Simulation summary

crystal  space group  system  method  remark  result
N8Na3Pa3U  R-3m  -  r²SCAN + SOC  -  valence spin splitting 0.00 meV; valence spin splitting coefficient α 0.00 eV Å; conduction spin splitting 0.00 meV; conduction spin splitting coefficient α 0.00 eV Å
dysprosium orthoniobate (DyNbO4)  I4_1/a  -  r²SCAN shifted to the HSE06 gap  4f levels left out  onset of direct absorption at 1 per μm 5.64 eV; calculated onset above band gap 0.18 eV; onset of direct absorption at 10 per μm 5.81 eV; direct absorption at 589 nm 0.00 per μm; efficiency of an ideal solar cell 0.5 μm thick by direct absorption 0.0 %
Mn3O6Sr  Cc  -  r²SCAN+U  -  magnetisation 1.05 T
Cu2Y3Zn7  R-3m  -  r²SCAN  -  interband ε2 (0.5 eV) 124; interband ε2 (0.75 eV) 66; interband ε2 (1 eV) 36; interband ε2 (1.25 eV) 23; interband ε2 (1.5 eV) 15; interband ε2 (2 eV) 8.3
TlPF6  R-3  -  r²SCAN shifted to the HSE06 gap  -  refractive index at 589 nm (across c) 1.55; refractive index at 589 nm (along c) 1.56
CoFeP2  Pmn2_1  -  r²SCAN  -  permittivity at 633 nm (ε1) 11; permittivity at 633 nm (ε2) 22
manganese(IV) oxide (MnO2)  R-3m  -  r²SCAN+U+rVV10  -  field gradient Vzz (Mn) 2.00 ×10²¹ V/m²; field gradient's asymmetry (Mn) 0.00; quadrupole coupling size (Mn) 16.0 MHz; highest NQR line (Mn) 4.79 MHz
Br8Na6Zn  Fm-3m  -  r²SCAN  -  r2SCAN gap without the coupling 4.06 eV
FeInTi2  P4/mmm  -  r²SCAN  -  field gradient Vzz (In) -5.03 ×10²¹ V/m²; field gradient's asymmetry (In) 0.00; quadrupole coupling size (In) 93.9 MHz; highest NQR line (In) 15.7 MHz
Ag3N5O6  Cmc2_1  -  r²SCAN  -  electrons per atom (filled shells, Ag 4d) 9.9; band centre from the valence band top (filled shells, Ag 4d) -1.94 eV; electrons per atom (filled shells, N 2p) 2.7; band centre from the valence band top (filled shells, N 2p) -6.58 eV; electrons per atom (filled shells, O 2p) 4.5; band centre from the valence band top (filled shells, O 2p) -4.39 eV
Co5MgZr4  P4/mmm  -  r²SCAN  -  reflectance (450 nm) 50 %; reflectance (550 nm) 49 %; reflectance (633 nm) 48 %; reflectance (650 nm) 48 %
Zr2NbPd9  P4/mmm  -  r²SCAN  -  plasma frequency 2.52 eV; rms Fermi velocity 2.73 ×10⁵ m/s; resistivity times mean free path 25.4 ×10⁻¹⁶ Ω m²; lowest plasma frequency 1.89 eV; highest plasma frequency 2.78 eV; resistivity times mean free path along best axis 21.3 ×10⁻¹⁶ Ω m²
Ir5Nb3  Cmmm  recoil-free γ-ray resonance absorption by iridium-193  r²SCAN  -  mean isomer shift against Ir metal 0.72 mm/s
EuAu3In3  Pmmn  -  r²SCAN  -  field gradient Vzz (Eu) -3.98 ×10²¹ V/m²; field gradient's asymmetry (Eu) 0.60; quadrupole coupling size (Eu) 86.8 MHz; highest NQR line (Eu) 24.6 MHz
Rb2HgF6  Fm-3m  -  r²SCAN  -  electrons per atom (filled shells, Rb 4p) 6.0; band centre from the valence band top (filled shells, Rb 4p) -7.41 eV; electrons per atom (filled shells, Hg 5d) 9.3; band centre from the valence band top (filled shells, Hg 5d) -5.75 eV; electrons per atom (filled shells, F 2p) 5.6; band centre from the valence band top (filled shells, F 2p) -1.87 eV
Cu2AuAl2  C2/m  -  r²SCAN  -  absorption of a small sphere in water (400 to 700 nm) 14 μm²/μm³; absorption of a small sphere in water (700 to 1350 nm) 3.7 μm²/μm³
hexagonal BiPO4  P3121  -  r²SCAN  -  field gradient Vzz (Bi) -15.9 ×10²¹ V/m²; field gradient's asymmetry (Bi) 0.81; quadrupole coupling size (Bi) 162 MHz; highest NQR line (Bi) 25.5 MHz; field gradient Vzz (P) -1.03 ×10²¹ V/m²; field gradient's asymmetry (P) 0.64
Rb5ErMo4O16  P2/c  -  r²SCAN shifted to the HSE06 gap  -  refractive index at long wavelengths 1.81; electronic permittivity 3.29; refractive index at 589 nm 1.85; birefringence at long wavelengths 0.019; birefringence at 589 nm 0.021; Abbe number 34
GaSr2Zn3  Cm  -  r²SCAN  -  states at the Fermi level 0.44 per eV per atom
YbAl3AmO7  Cmm2  -  r²SCAN  -  formation energy -3.32 eV per atom
GeTi  Cmcm  -  r²SCAN  -  formation energy -0.62 eV per atom
AgBa4Bi3O12  Im-3m  -  r²SCAN  -  field gradient Vzz (Ag) 0.00 ×10²¹ V/m²; field gradient Vzz (Ba) -1.76 ×10²¹ V/m²; field gradient's asymmetry (Ba) 0.00; quadrupole coupling size (Ba) 10.0 MHz; highest NQR line (Ba) 5.02 MHz; field gradient Vzz (Bi) -35.5 ×10²¹ V/m²
Ba2In7Sn  P-4m2  -  r²SCAN  -  bulk modulus 40 GPa
BiLaO2Y  I4mm  -  r²SCAN  -  absorption of a small sphere in water (400 to 700 nm) 17 μm²/μm³; absorption of a small sphere in water (700 to 1350 nm) 16 μm²/μm³
CuZrTiS4  Imma  -  r²SCAN  -  mean Bader charge (Cu) 0.61 e; mean Bader charge (Zr) 2.12 e; mean Bader charge (Ti) 1.76 e; mean Bader charge (S) -1.12 e
Ag5Ca6Si  Cmmm  -  r²SCAN  -  nearest neighbours (Ca–Si) 3.11 Å; nearest neighbours (Ca–Ag) 3.14 Å
Ca3Ga6Pd5  Pmmn  -  r²SCAN  -  states at the Fermi level per eV per atom of its element (Ca 3d) 0.37; states at the Fermi level per eV per atom of its element (Pd 4d) 0.24; states at the Fermi level per eV per atom of its element (Ga 4s) 0.065; states at the Fermi level per eV per atom of its element (Ga 4p) 0.55
C9H16CuN2O7  P-1  -  r²SCAN+rVV10  -  nearest neighbours (H–O) 0.97 Å; nearest neighbours (N–H) 1.02 Å; nearest neighbours (H–C) 1.08 Å; nearest neighbours (C–O) 1.24 Å; nearest neighbours (N–C) 1.34 Å; nearest neighbours (Cu–O) 1.95 Å
NaCmTe2  R-3m  -  r²SCAN+rVV10  -  electron mass (in the ab plane) 0.46 m_e; electron mass (along c) 0.81 m_e
Ba5PtSe4  I4/mmm  -  r²SCAN+rVV10  -  electron mass (in the ab plane) 0.23 m_e
As2O7Tl4  P-3m1  -  r²SCAN  -  hole mass (in the ab plane) 2.9 m_e; hole mass (along c) 0.71 m_e
Ba2MnPt3Sn4  P-4m2  -  r²SCAN  -  plasma frequency 3.79 eV; rms Fermi velocity 5.45 ×10⁵ m/s; resistivity times mean free path 19.4 ×10⁻¹⁶ Ω m²; lowest plasma frequency 2.35 eV; highest plasma frequency 4.34 eV; resistivity times mean free path along best axis 14.8 ×10⁻¹⁶ Ω m²